[TASK] V_O–NH complex near the a-SiO2/a-InGaZnO4 interface (model 2), 1.3 Å from interface 2 on the amorphous InGaZnO4 side (remark: one site in one model; shallow levels aren't counted; the passivant doesn't stay bonded at the defect; includes a wider rearrangement of the stack): stable charge state at the VBM of amorphous InGaZnO4 = 4 e, equilibrium charge state at EF = EC in a-InGaZnO4 = 0.00 e
[TASK] oxygen-vacancy–hydrogen complex near the interface of an amorphous Al2O3 film on amorphous InGaZnO4, 1.5 Å from interface 1 on the amorphous InGaZnO4 side (remark: one site in one model; shallow levels aren't counted; the passivant doesn't stay bonded at the defect; a nearby site is lower; a lower state of another sort isn't counted): stable charge state at the VBM of amorphous InGaZnO4 = 3 e, equilibrium charge state at EF = EC in a-InGaZnO4 = 1 e